Computed values

When Cl on the O site in orthorhombic Sc2Mo3O12 (Wyckoff position 8d at (0.17, 0.36, 0.2)) is calculated with r2SCAN with HSE06 band edges, the zero phonon line (hole capture at charge 0) is 3.92 eV, the relaxation energy (hole capture at charge 0) is 1.09 eV, the mean phonon energy (hole capture at charge 0) is 83 meV, the lower bound on the Huang Rhys factor (hole capture at charge 0) is 13.2, the classical barrier to nonradiative capture (hole capture at charge 0) is 1.83 eV and the emission peak if radiative (hole capture at charge 0) is 2.83 eV.

When O on the As site in Ba2GeAs2 [No. 14] (lattice site 4e (0.24, 0.6, 0.66), growth environment where the defect forms most readily) is calculated with r2SCAN+rVV10 with HSE06 band edges, the formation energy with Fermi level in mid gap is 1.37 eV.